Ni3Ru4 (001) surface in #12, 7.6 Å thick film by DFT-r2SCAN => WF 4.77 eV
Ca3Mg2Al7, (100) film, about 14 Å thick (on the ordered crystal's own axes), with Sn for the outermost Al by DFT-r2SCAN (remark: doubtful: a label or description may not fit the structure that was computed) => WF 3.42 eV
PdIrSi2 (110) surface in #26, 9.0 Å thick film by r²SCAN+SOC => WF 4.58 eV
LaY2Ni4Zn2 in C2/m, (010) surface, 6.2 Å film by vdW-DF3-opt1 => WF 3.59 eV
NiV2S4 in C2/m, (010) surface, 6.3 Å film by DFT-PBEsol => WF 5.13 eV
AlGeTe3, neutral missing aluminum atom (V(Al)) in a sheet, supercell of 40 atoms by DFT-r2SCAN => WF 5.47 eV
Ru3TiSc2Si3 (010) surface in #38, 17.4 Å thick film by DFT-r2SCAN => WF 3.85 eV
MnPt6Ni5 in P2/m, (001) surface, 19.4 Å film by HISS (remark: doubtful: the cells may be in different spin or electronic states, so their differences needn't come from the stated change) => WF 4.78 eV